First-principles data

According to DFT-r2SCAN, TaGe [P213, no. 198] (face: (1 1 0), rich: Ge) has a (110) surface energy γ for the lowest-energy termination at the germanium-rich limit of 1.37 J m⁻².